Computed values

* monoclinic In$_{3}$GaAs$_{3}$Sb in Pm, -1.5% [001] uniaxial strain: HSE06 (remark: doubtful: the k-mesh, or the interpolation on it, may be too coarse) ΔE vs. the undeformed cell 0.713 meV/atom, axial stress under uniaxial loading (tensile positive) -0.904 GPa
* tetragonal K$_{2}$Ba$_{2}$BiSb in P$\bar{4}$m2, under biaxial strain of -0.75% in the (100) plane: PBEsol ΔE vs. the undeformed cell 0.548 meV/atom, mean in-plane stress σ$_{∥}$ (positive = tensile) -0.257 GPa